r²SCAN on r²SCAN+rVV10 geometries predicts that a surface Ru atom (bonded to 9 Ru, and to Si of the adsorbate; level with the adsorbate-free surface's top heavy atom) beside reacted SiCl4 (split into Cl3Si (on Ru) and Cl (on Ru)) on adsorbate-free Ru (0001) facet (coverage 0.99 per nm²) (remark: other products may be lower) has a Q_Bader of Ru (ground state) of -0.31 e and a Ru Bader charge (core-hole state, incl. hole charge) of -0.59 e.